First-principles data

YCuZrS<sub>4</sub> (Imma, #74) was studied in r²SCAN, where its u<sub>rms</sub>(Y) along a at 298 K equals 0.098 Å, its root-mean-square displacement of yttrium atoms along b at 298 K equals 0.086 Å, its root mean square atomic displacement (Y, ∥ c, 298 K) equals 0.096 Å, its u<sub>rms</sub>(Cu) along a at 298 K equals 0.106 Å, its root-mean-square displacement of copper atoms along b at 298 K equals 0.135 Å and its root mean square atomic displacement (Cu, ∥ c, 298 K) equals 0.114 Å.
Within r²SCAN, BaNd2MnS5 (I4/mcm) is found to have a root mean square atomic displacement (Ba, ∥ c, 298 K) of 0.121 Å, a root mean square atomic displacement (Ba, ⊥ c, 298 K) of 0.108 Å, a root mean square atomic displacement (Nd, ∥ c, 298 K) of 0.093 Å, a root mean square atomic displacement (Nd, ⊥ c, 298 K) of 0.086 Å, a root mean square atomic displacement (Mn, ∥ c, 298 K) of 0.079 Å and a root mean square atomic displacement (Mn, ⊥ c, 298 K) of 0.101 Å.
Within r²SCAN+U, Sr<sub>3</sub>CoScO<sub>6</sub> (R-3c, #167) is found to have a root mean square atomic displacement (Sr, ∥ c, 298 K) of 0.070 Å, a root mean square atomic displacement (Sr, ⊥ c, 298 K) of 0.070 Å, a root mean square atomic displacement (Co, ∥ c, 298 K) of 0.052 Å, a root mean square atomic displacement (Co, ⊥ c, 298 K) of 0.056 Å, a root mean square atomic displacement (Sc, ∥ c, 298 K) of 0.058 Å and a root mean square atomic displacement (Sc, ⊥ c, 298 K) of 0.061 Å.
Within r²SCAN+rVV10, BaSrMgSbAs (Cmc2<sub>1</sub>, #36) is found to have a u<sub>rms</sub>(As) along a at 298 K of 0.093 Å, a root-mean-square displacement of arsenic atoms along b at 298 K of 0.112 Å and a root mean square atomic displacement (As, ∥ c, 298 K) of 0.110 Å.